| formula | space group | method | remark | ΔH_f [eV/atom] |
|---|---|---|---|---|
| trigonal Cs2Mg2Si2O7 | P-31m, No. 162 | MACE-MPA-0 (machine-learned potential) | - | -2.5 |
| TiNbCN | R-3m | N12 | doubtful: it includes the strain energy of another functional's geometry | -1.0 |
| tetragonal Cs2PdH4 | P4_2/mnm, No. 136 | r2SCAN | - | -0.4 |
| monoclinic ZrSSe | P2_1/m, No. 11 | PET-OMAD-S+D3(BJ) (machine-learned potential) | - | -1.5 |